DFT results

Calculations on C at the coincidence interface of Mo(110) with two sheets of graphene (one solute atom per 1.12 nm², matched at 16:22 surface cells, rotated by 6.2°, graphene strained by -0.1% and -2.6%) with r2SCAN+rVV10 (remark: not checked against measurements; an idealized interface, with no sites tried inside the graphene; may not be fully relaxed) yield a bulk-to-free-surface segregation energy of an interstitial solute in molybdenum, onto the Mo fracture surface (negative ⇒ segregation favoured) of -1.73 eV.